First-principles data

PbSi4C5 in I-4
functional: r2SCAN
bulk modulus: 198 GPa

CdSnAsSb in I2_12_12_1, #24
functional: PBEsol
bulk modulus: 48 GPa

Ga2Al3PN4 in R3m
functional: SevenNet-0 (machine-learned potential)
bulk modulus: 156 GPa

Sr2ZnO2Cl2 in I4/mmm, #139
functional: SevenNet-l3i5 (machine-learned potential)
bulk modulus: 54 GPa

Mg4Sc4ZnNi in Cmmm, #65
functional: PBEsol
bulk modulus: 56 GPa

CuAgZnGeS4 in I-4
functional: PBEsol
bulk modulus: 78 GPa

NbVW2 in Fm-3m, #225
functional: r2SCAN
bulk modulus: 249 GPa

Lu2RuAgC in P4/mmm, #123
functional: PBEsol
bulk modulus: 131 GPa

HfTiSn2C4 in P3m1
functional: PET-MAD-S 1.6+D3(BJ) (machine-learned potential)
bulk modulus: 152 GPa

Mg2Ge2P3N in C2, #5
functional: PET-OMAD-S (machine-learned potential)
bulk modulus: 79 GPa

ZnCdHg2Te4 in P-42m, #111
functional: PBEsol
bulk modulus: 43 GPa

Al3BNP3 in Cm
functional: SOGGA
bulk modulus: 107 GPa

PdNiSn4 in P4/mmm, #123
functional: LDA
bulk modulus: 101 GPa

Rb2Ag2SeTe in P-6m2
functional: PBEsol
bulk modulus: 29 GPa

As4Se4IBr3 in Cm, #8
functional: rVV10
bulk modulus: 24 GPa

CaCuGeH in P4/nmm, #129
functional: PBEsol
bulk modulus: 57 GPa

HfMoSi in P-62m, #189
functional: HSE06
bulk modulus: 195 GPa

ZrAu in P4/nmm, #129
functional: r2SCAN
bulk modulus: 137 GPa

Y2Mn4SnSi3 in Amm2
functional: SevenNet-l3i5 (machine-learned potential)
bulk modulus: 108 GPa

Y4Ir3Pd in P4/mmm, #123
functional: PET-OMat-S (machine-learned potential)
bulk modulus: 114 GPa

NaAgCl2 in P-4m2
functional: PBEsol
bulk modulus: 22 GPa

TaZnGaGe in I-4m2, #119
functional: MACE-MPA-0 (machine-learned potential)
bulk modulus: 124 GPa

LaYPS in R3m, #160
functional: PET-OMAD-S (machine-learned potential)
bulk modulus: 87 GPa

Cs2Al2As2S in C2/m, #12
functional: PBEsol
bulk modulus: 28 GPa